a-InGaZnO4 obtained at a quenching rate of 270 K ps⁻¹, Zn atom (with a share of the trapped electrons; neighbours O at 1.91, 1.94 and 1.94 Å; nearest metal Zn at 2.42 Å; 3.64 Å from the defect) at interstitial H (charge -1; as a hydroxyl; nearest metals In at 2.7 Å, In at 2.8 Å, Ga at 3.2 Å, In at 3.5 Å and Zn at 3.5 Å)
functional: LAK on r2SCAN geometries
remark: such values missed their lab check; a learned potential made the glass; it may ionize in a larger cell; metals trap two of the electrons, and in HSE06 such forms are almost never as stable as charge +1; the sign means little, as η is near 1
⁶⁷Zn NMR quadrupolar coupling parameter C_Q: 9.4 MHz
quadrupolar asymmetry parameter ηQ: 0.96